Crystal, Symmetry, Case, experimental value, Theory, Remark, Result
O8TiV3, No. 65, "chlorine incorporated on the oxygen sublattice (Cl_{O}) (site 3 of 3), sublattice concentration 1/16", -, DFT-r2SCAN, -, mean density of states in a window of roughly ±0.4 eV centred on E_F 0.258 states/eV per atom; degree of spin polarisation around E_F 99.89 %; total spin moment per cell 7 μB; highest spin moment of any atom 0.984 μB
BiO4V, No. 125, -, -, DFT-PBEsol, -, computed band gap 1.30 eV
La3YZr4O14, R-3m, -, -, LAK, doubtful: it includes the strain energy of another functional's geometry, formation energy -3.90 eV per atom
ZnI2, P42/nmc, -, "a = 4.338, c = 11.788 Å (HgI2 type (C13), tetragonal, 298 K); ZnI2 (I41/acd): density 4.736 g/cm³ (298 K)", r2SCAN+D3(BJ), -, lattice parameter a 4.153 angstrom; unit cell dimension c 12.56 angstrom; D_calc 4.892 g/cm^3; nearest-neighbor distance averaged over all atoms 2.622 angstrom; average interlayer spacing 6.281 angstrom
CMoNNb, No. 156, "boron incorporated on the carbon sublattice (BC), sublattice concentration 1/9", -, DFT-PBE, -, substitution energy 0.12 eV
C14 SrMg2, P63/mmc, "Zr substituting for Sr, 25% Zr", -, DFT (LDA), -, mean density of states in a window of roughly ±0.4 eV centred on E_F 0.906 states/eV per atom
perovskite BaZrS3, Pnma, "(001) surface, 14.1 Å film", -, DFT-PBE, -, electron affinity 4.62 eV
rhombohedral BiFeO3, -, "neutral missing oxygen atom (VO), 30-atom supercell, referenced to the pure elements", -, DFT-PBE, -, formation energy E_f 3.22 eV
AgLi, -, "(110)-cut slab, thickness ≈ 13 Å, Zr substituted for the outermost Li", -, DFT-PBE, -, nearest-neighbor distance averaged over all atoms 2.741 angstrom; geometric thickness (center to center of the outermost atoms) 12.01 angstrom; minimum distance d_min from a substitution site to any atom in the rest of the slab 2.793 angstrom
Ge5P6Si, No. 8, "freestanding sheet, 2-layer", -, PBE0@PBE, -, computed minimum direct band gap 2.107 eV
(10-10) AlCo surface, No. 166, thickness t = 3.9 Å, -, DFT-PBEsol, -, mean density of states in a window of roughly ±0.2 eV centred on E_F 1.044 states/eV per atom; degree of spin polarisation around E_F -48.35 %; highest spin moment of any atom 1.329 μB
As4CdMgSi2, No. 82, -, -, DFT-PBEsol, -, longitudinal sound velocity v_l (polycrystalline) 4.895 km s⁻¹; transverse wave speed c_T in a polycrystalline solid 2.609 km s⁻¹; Debye temperature from elastic constants 303.2 K
InNaPbPt, No. 216, -, -, DFT-PBE, doubtful: it includes the strain energy of another functional's geometry, formation energy -0.16 eV per atom
CuPt, No. 156, -, -, DFT (LDA), -, mean density of states in a window of roughly ±0.4 eV centred on E_F 0.574 states/eV per atom
CaGeHfO6Sr, No. 216, -, -, MACE-MPA-0 (machine-learned potential), -, maximum phonon frequency at Γ (simulation cell) 813.6 cm⁻¹
GeSi7Sn4, No. 8, -, -, DFT-PBEsol, -, cell volume per atom 24.7 Å³ per atom